Calculated properties

Task: estimate the r²SCAN result for SrLaGe4 (I-4m2).
Answer: quadrupole coupling size (La) 13.4 MHz and highest NQR line (La) 2.86 MHz

Q: What does r²SCAN give for CrAu14Al (Amm2)?
A: The quadrupole coupling size (Al) is 6.36 MHz and the highest NQR line (Al) is 1.81 MHz.

Task: estimate the r²SCAN result for LaMgSi2 (I41/amd).
Answer: quadrupole coupling size (Mg) 1.69 MHz and highest NQR line (Mg) 0.484 MHz

Task: estimate the r²SCAN result for hexagonal Fe₃Cr₃GeAs₂ (P6̄2m, No. 189).
Answer: quadrupole coupling size (As) 17.3 MHz and highest NQR line (As) 8.67 MHz

Task: estimate the r²SCAN result for Ba2ZnGa4Ge3 (P-4m2).
Answer: quadrupole coupling size (Zn) 10.5 MHz and highest NQR line (Zn) 3.16 MHz

Q: What does r2SCAN+U give for monoclinic PtMnSbO₆ (Pc, No. 7)?
A: The quadrupole coupling size (Sb) is 79.6 MHz and the highest NQR line (Sb) is 21.6 MHz.

Q: What does r²SCAN give for tetragonal Al₂Fe₂YC (P4/mmm, No. 123)?
A: The quadrupole coupling size (Al) is 3.17 MHz, the highest NQR line (Al) is 0.951 MHz, the field gradient Vzz (C) is 2.46 ×10²¹ V/m² and the field gradient's asymmetry (C) is 0.08.

Q: What does r²SCAN give for K3PdIn3O8 (R-3m)?
A: The quadrupole coupling size (In) is 182 MHz and the highest NQR line (In) is 30.2 MHz.

Q: What does r2SCAN+U give for K2PuI4Cl2 (C2/m)?
A: The quadrupole coupling size (I) is 276 MHz, the highest NQR line (I) is 78.8 MHz, the field gradient Vzz (Cl) is 3.86 ×10²¹ V/m², the field gradient's asymmetry (Cl) is 0.09, the quadrupole coupling size (Cl) is 7.62 MHz and the highest NQR line (Cl) is 3.82 MHz.

Task: estimate the r2SCAN+rVV10 result for triclinic Ag₂BaGeTe₃S (P1, No. 1).
Answer: quadrupole coupling size (Ge) 7.94 MHz, highest NQR line (Ge) 1.27 MHz, field gradient Vzz (S) 12.7 ×10²¹ V/m², field gradient's asymmetry (S) 0.67, quadrupole coupling size (S) 21.2 MHz and highest NQR line (S) 11.4 MHz

Task: estimate the r²SCAN result for tetragonal Pd₁₄NiV (P4/mmm, No. 123).
Answer: quadrupole coupling size (Ni) 31.6 MHz and highest NQR line (Ni) 15.8 MHz

Task: estimate the r²SCAN result for Mg2CrRh9 (P4/mmm).
Answer: quadrupole coupling size (Cr) 2.73 MHz and highest NQR line (Cr) 1.37 MHz

Task: estimate the r²SCAN result for β-nickel diarsenide.
Answer: quadrupole coupling size (As) 52.9 MHz and highest NQR line (As) 27.1 MHz

Q: What does r²SCAN give for tetragonal MoTiGd₂O₈ (I4̄, No. 82)?
A: The quadrupole coupling size (Mo) is 5.14 MHz and the highest NQR line (Mo) is 1.54 MHz.

Task: estimate the r²SCAN result for orthorhombic Al₂InSc₈ (Immm, No. 71).
Answer: quadrupole coupling size (Al) 5.73 MHz and highest NQR line (Al) 1.54 MHz

Task: estimate the r²SCAN result for orthorhombic La₂SrO₄ (Cmcm, No. 63).
Answer: quadrupole coupling size (La) 68.8 MHz and highest NQR line (La) 13.9 MHz

Task: estimate the r²SCAN result for HfTa2Rh5 (Pbam).
Answer: quadrupole coupling size (Ta) 328 MHz and highest NQR line (Ta) 68.5 MHz

Task: estimate the r²SCAN result for tetragonal Al₂Cu₂Ni₂ZrHf (P4̄m2, No. 115).
Answer: quadrupole coupling size (Zr) 1.64 MHz, highest NQR line (Zr) 0.493 MHz, field gradient Vzz (Ni) 0.11 ×10²¹ V/m², field gradient's asymmetry (Ni) 0.70, quadrupole coupling size (Ni) 0.431 MHz and highest NQR line (Ni) 0.233 MHz

Task: estimate the r²SCAN result for monoclinic Ga₂Pd₈Sb (C2/m, No. 12).
Answer: quadrupole coupling size (Sb) 134 MHz and highest NQR line (Sb) 39.4 MHz

Task: estimate the r²SCAN result for InGa (Pmmn).
Answer: quadrupole coupling size (Ga) 8.73 MHz and highest NQR line (Ga) 4.37 MHz

Task: estimate the r²SCAN result for monoclinic Ga₂Pd₈As (C2/m, No. 12).
Answer: quadrupole coupling size (As) 22.1 MHz and highest NQR line (As) 12.0 MHz

Q: What does r²SCAN give for Cu2MnTi3S8 (R-3m)?
A: The quadrupole coupling size (Mn) is 4.13 MHz, the highest NQR line (Mn) is 1.24 MHz, the field gradient Vzz (Ti) is 1.87 ×10²¹ V/m², the field gradient's asymmetry (Ti) is 0.30, the quadrupole coupling size (Ti) is 11.1 MHz and the highest NQR line (Ti) is 2.37 MHz.

Q: What does r²SCAN give for tetragonal AgMnLa₂N (P4/mmm, No. 123)?
A: The quadrupole coupling size (Mn) is 123 MHz, the highest NQR line (Mn) is 36.8 MHz, the field gradient Vzz (Ag) is 1.97 ×10²¹ V/m², the field gradient's asymmetry (Ag) is 0.00, the field gradient Vzz (N) is -0.23 ×10²¹ V/m² and the field gradient's asymmetry (N) is 0.00.

Task: estimate the r²SCAN result for hexagonal Zn₃AuPtIrZr₃ (P6̄, No. 174).
Answer: quadrupole coupling size (Zn) 8.64 MHz and highest NQR line (Zn) 2.35 MHz